compound  space group  system  theory  remark  isotropic ⁶⁷Zn hyperfine coupling a [MHz]  axial ⁶⁷Zn hyperfine coupling b (A∥ = a + 2b) [MHz]
wurtzite ZnO  P63mc  N on O's site, charge +1, spin 1, about C1 symmetry, nucleus: Zn with 3 O at 1.92 Å and 1 N at 2.19 Å, 2.19 Å from the atom with the most spin, mean of 2 alike  PBEsol on HSE06 geometries  this charge is never the stable one; the isotropic part lacks core polarization  -14.3  3.96